Simulation summary

compound & space group & system & method & remark & result \\
\hline
WTiO4 & I-4m2 & (100) surface, 5.8 Å film & LDA & - & average nearest-neighbour interatomic distance 1.864 Å; slab thickness between the outermost nuclei 5.715 Å; smallest interatomic separation 1.767 Å \\
MgZnO2 & P4/mmm & (110) surface, 12.6 Å film & LDA & - & average nearest-neighbour interatomic distance 2.090 Å; slab thickness between the outermost nuclei 10.61 Å; smallest interatomic separation 2.074 Å \\
CuCrS2 & R3m & (11-20) surface, 3.5 Å film & PBE & - & average nearest-neighbour interatomic distance 2.251 Å; slab thickness between the outermost nuclei 2.127 Å; smallest interatomic separation 2.236 Å \\
NaLaTi2O6 & I-42m & (100) surface, 10.9 Å film & PBE & - & average nearest-neighbour interatomic distance 1.988 Å; slab thickness between the outermost nuclei 10.19 Å; smallest interatomic separation 1.781 Å \\
tetrataenite (NiFe) & - & (110) facet, film thickness 10.5 Å & PBEsol & - & average nearest-neighbour interatomic distance 2.448 Å; slab thickness between the outermost nuclei 8.714 Å; smallest interatomic separation 2.426 Å \\
MoSSe & #6 & isolated sheet, 2-layer & PBE+D3(BJ) & - & average nearest-neighbour interatomic distance 2.443 Å; thickness d from the bottommost to the topmost atom 9.528 Å; mean interlayer d-spacing 6.181 Å \\
ordered In$_{0.5}$Ga$_{0.5}$As & #156 & (11$\bar{2}$0) facet, film thickness 4.1 Å & r2SCAN & - & average nearest-neighbour interatomic distance 2.465 Å; slab thickness between the outermost nuclei 2.819 Å; smallest interatomic separation 2.391 Å \\
SnPtS4 & C2/m & sheet, 3 layers & PBE+D3(BJ) & - & average nearest-neighbour interatomic distance 2.429 Å; thickness d from the bottommost to the topmost atom 13.69 Å; mean interlayer d-spacing 5.432 Å \\
Ge4Si3C & R3m & (11-20) surface, 7.5 Å film & r2SCAN & - & average nearest-neighbour interatomic distance 2.214 Å; slab thickness between the outermost nuclei 6.768 Å; smallest interatomic separation 1.863 Å \\
mercury(II) sulfide (HgS) & - & (110)-cut slab, roughly 12 Å in thickness, outermost S sites occupied by Te & PBEsol & - & average nearest-neighbour interatomic distance 2.532 Å; thickness d from the bottommost to the topmost atom 11.56 Å; substituent–host NN distance in the slab 2.748 Å \\
rhombohedral bismuth(III) iodide & #148 & isolated sheet, 1-layer slab & PBE+D3(BJ) & - & average nearest-neighbour interatomic distance 3.098 Å; thickness d from the bottommost to the topmost atom 3.648 Å; a 7.541 Å \\
(010) Bi₂Ir surface & P2₁/c & 3.4 Å film & PBEsol & - & average nearest-neighbour interatomic distance 2.614 Å; slab thickness between the outermost nuclei 2.856 Å; smallest interatomic separation 2.595 Å \\
Au-Ag-Al compound AuAgAl & #160 & (11$\bar{2}$0) facet, film thickness 7.4 Å & PBEsol & - & average nearest-neighbour interatomic distance 2.593 Å; slab thickness between the outermost nuclei 5.974 Å; smallest interatomic separation 2.548 Å \\
Ni-W compound NiW & #123 & (110) facet, film thickness 11.2 Å & PBEsol & - & average nearest-neighbour interatomic distance 2.550 Å; slab thickness between the outermost nuclei 9.235 Å; smallest interatomic separation 2.476 Å \\
FeB-type MnB & Pnma & (001) surface, 4.1 Å film & PBEsol & doubtful & average nearest-neighbour interatomic distance 1.871 Å; slab thickness between the outermost nuclei 2.939 Å; smallest interatomic separation 1.660 Å \\
ordered W$_{0.6}$Mo$_{0.4}$ & #139 & (110) facet, film thickness 8.9 Å & PBEsol & - & average nearest-neighbour interatomic distance 2.657 Å; slab thickness between the outermost nuclei 6.542 Å; smallest interatomic separation 2.651 Å \\
fluorite-type CoSi2 & Fm-3m & (111) surface, 18.6 Å film & PBE & - & average nearest-neighbour interatomic distance 2.311 Å; slab thickness between the outermost nuclei 16.89 Å; smallest interatomic separation 2.292 Å \\
B33 ZrNi & #63 & (010) facet, film thickness 19.7 Å & r2SCAN & - & average nearest-neighbour interatomic distance 2.631 Å; slab thickness between the outermost nuclei 17.68 Å; smallest interatomic separation 2.590 Å \\
GaAlNAs & #156 & (11$\bar{2}$0) facet, film thickness 5.3 Å & PBEsol & - & average nearest-neighbour interatomic distance 2.016 Å; slab thickness between the outermost nuclei 4.540 Å; smallest interatomic separation 1.829 Å \\
ZrSeTe & P3m1 & sheet, 5 layers & PBE+D3(BJ) & - & average nearest-neighbour interatomic distance 2.751 Å; thickness d from the bottommost to the topmost atom 28.84 Å; mean interlayer d-spacing 6.353 Å \\
coloradoite (mercury(II) telluride) & - & (110) facet, film thickness 9.4 Å & PBE & - & average nearest-neighbour interatomic distance 2.805 Å; slab thickness between the outermost nuclei 7.595 Å; smallest interatomic separation 2.802 Å \\
YIn2GaN4 & Cm & (010) surface, 5.4 Å film & r2SCAN & - & average nearest-neighbour interatomic distance 2.011 Å; slab thickness between the outermost nuclei 3.860 Å; smallest interatomic separation 1.842 Å \\
Ti-Co compound TiCo & #221 & (110) facet, film thickness 16.6 Å & PBEsol & - & average nearest-neighbour interatomic distance 2.495 Å; slab thickness between the outermost nuclei 14.66 Å; smallest interatomic separation 2.346 Å \\
Zr$_2$CSn MAX phase & - & (11$\bar{2}$0) facet, film thickness 6.7 Å & PBEsol & - & average nearest-neighbour interatomic distance 2.381 Å; slab thickness between the outermost nuclei 4.955 Å; smallest interatomic separation 2.142 Å \\
Ta-W-Ag compound TaW$_3$Ag & #8 & (010) facet, film thickness 9.1 Å & PBEsol & - & average nearest-neighbour interatomic distance 2.665 Å; slab thickness between the outermost nuclei 7.203 Å; smallest interatomic separation 2.618 Å \\
tungsten iridium oxide (WIrO$_4$) & #65 & (100) facet, film thickness 9.8 Å & PBEsol & - & average nearest-neighbour interatomic distance 1.938 Å; slab thickness between the outermost nuclei 9.270 Å; smallest interatomic separation 1.811 Å \\
InAlN2 & - & (010) film, about 12 Å thick (on the ordered crystal's own axes), with Y for the outermost In & PBEsol & - & average nearest-neighbour interatomic distance 1.962 Å; thickness d from the bottommost to the topmost atom 9.691 Å; substituent–host NN distance in the slab 2.140 Å \\
vanadium niobium nitride (VNbN$_2$) & #187 & (11$\bar{2}$0) facet, film thickness 7.1 Å & PBEsol & - & average nearest-neighbour interatomic distance 2.017 Å; slab thickness between the outermost nuclei 5.678 Å; smallest interatomic separation 1.895 Å \\
Fe-Ni-Zn-Al compound FeNi$_3$ZnAl$_3$ & #99 & (110) facet, film thickness 10.3 Å & PBE & - & average nearest-neighbour interatomic distance 2.463 Å; slab thickness between the outermost nuclei 8.577 Å; smallest interatomic separation 2.389 Å \\
IrSnO4 & Cmmm & (100) surface, 10.0 Å film & PBE & - & average nearest-neighbour interatomic distance 1.999 Å; slab thickness between the outermost nuclei 9.283 Å; smallest interatomic separation 1.971 Å \\
In2S3 & R-3c & (0001) surface, 11.7 Å film & PBEsol & - & average nearest-neighbour interatomic distance 2.556 Å; slab thickness between the outermost nuclei 9.019 Å; smallest interatomic separation 2.488 Å \\
hafnium tin sulfide (HfSnS$_4$) & #74 & (110) facet, film thickness 7.8 Å & PBE & - & average nearest-neighbour interatomic distance 2.456 Å; slab thickness between the outermost nuclei 5.970 Å; smallest interatomic separation 2.416 Å \\